DFT-PBEsol gives an isolated Mo atom on Cu(100) precovered with 1/4 monolayer of Cl (remark: not checked against measurements; the added element's arrangement is assumed) a hopping barrier along the easiest diffusion direction of 0.600 eV.